{"formula": "the gas-phase dissociative ionization e⁻ + Zn(NEt2)2 → Zn(NEt2)⁺ + NEt2 + 2 e⁻", "xc": "ωB97M-V//ωB97X-D3(BJ)", "remark": "not checked against measurements", "thermochemical threshold energy at 0 K [eV]": 10.25}
{"formula": "reaction CHF2O(g) + e⁻ → COF2⁺(g) + H(g) + 2e⁻", "case": "parent molecule: difluoromethoxy radical", "xc": "PBE0-D3(BJ)//ωB97X-D3(BJ)", "remark": "not checked against measurements", "thermochemical threshold energy at 0 K [eV]": 12.97}
{"formula": "dissociative electron attachment to gas-phase CH2BrI yielding CH2I⁻ + Br", "xc": "r2SCAN-D4//ωB97X-D3(BJ)", "remark": "not checked against measurements", "thermochemical threshold energy at 0 K [eV]": 1.67}
{"formula": "gas-phase dissociative electron attachment e⁻ + SiH2Et2 → SiHEt2 + H⁻", "xc": "PBE0-D3(BJ)//ωB97X-D3(BJ)", "remark": "not checked against measurements", "thermochemical threshold energy at 0 K [eV]": 3.17}
{"formula": "gas-phase DEA pathway from Ni(O2CH)2 to the fragment anion O2CH⁻ and its neutral counterpart Ni(O2CH)", "xc": "ωB97M-V//ωB97X-D3(BJ)", "remark": "not checked against measurements; a ground state's spin is unsure", "thermochemical threshold energy at 0 K [eV]": 0.69}
{"formula": "the gas-phase dissociative ionization e⁻ + AsHCl2 → AsHCl + Cl⁺ + 2 e⁻", "xc": "CCSD(T)//ωB97X-D3(BJ)", "remark": "not checked against measurements", "thermochemical threshold energy at 0 K [eV]": 16.01}
{"formula": "the gas-phase ion-pair formation e⁻ + Ge(SH)4 → Ge(SH)3⁺ + SH⁻ + e⁻", "xc": "ωB97M-V//ωB97X-D3(BJ)", "remark": "not checked against measurements", "thermochemical threshold energy at 0 K [eV]": 7.80}
{"formula": "gas-phase dissociative electron attachment e⁻ + TiCpCl3 → TiCpCl2 + Cl⁻", "xc": "ωB97M-V//ωB97X-D3(BJ)", "remark": "not checked against measurements", "thermochemical threshold energy at 0 K [eV]": -0.19}